Simulation summary

compound & system & functional & remark & Ir Hirshfeld charge (product) [e] \\
\hline
the gas-phase oxidative addition Ir(Me-amd)(CO)2 + SiH2Cl2 → Ir(Me-amd)(SiH2Cl)Cl(CO)2 & Me-amd: N,N'-dimethylacetamidinate & ωB97X-D3(BJ) & the path may end in a higher isomer of the product & 0.18 \\
the gas-phase oxidative addition Ir(Me-amd)(CO) + HI → IrH(Me-amd)I(CO) & Me-amd: N,N'-dimethylacetamidinate & ωB97X-D3(BJ) & - & 0.20 \\